- Cs₃SI(1 0 1) surface (Pnma): r2SCAN ionization potential 2.77 eV
- Cs3Au3Bi2 (Cmce), (010) surface: r2SCAN ionization potential 1.76 eV
- InSe (C2/m), (20-1) surface: r2SCAN+rVV10 ionization potential 5.80 eV
- Ge₂SiO₆(1 1 0) surface (P4₂/mnm): r2SCAN ionization potential 8.25 eV
- InF₃(01-15) surface (R-3c): r2SCAN ionization potential 9.23 eV
- Ti₃Cu₄O₈(1 2 -1) surface (P2/m): r2SCAN ionization potential 4.13 eV
- Bi₂BaO₆(0001) surface (P-31m): r2SCAN ionization potential 5.19 eV
- HfSrSe₃(1 3 0) surface (Cmcm): r2SCAN+rVV10 ionization potential 4.95 eV
- Ca₂C₂Te(10-14) surface (R-3m): r2SCAN ionization potential 4.31 eV
- CNCl(1 1 0) surface (Pmmn): r2SCAN+rVV10 ionization potential 7.96 eV
- MnO2 (Pbcn), (110) surface: r2SCAN+U ionization potential 7.27 eV
- ZrMgLu₃N₅(0 1 0) surface (Cm): r2SCAN ionization potential 3.52 eV
- CdTe (P42/mnm), (100) surface: r2SCAN+rVV10 ionization potential 5.70 eV [observed: CdTe (F-43m): ionisation energy = 5.8 eV]
- MnSrO₂(11-20) surface (P3m1): r2SCAN+U ionization potential 3.51 eV
- Cd₄Hg₃Te₆I₂(11-20) surface (P3m1): r2SCAN ionization potential 5.50 eV
- Sr₅BaO₆(1 3 1) surface (C2/m): r2SCAN ionization potential 3.56 eV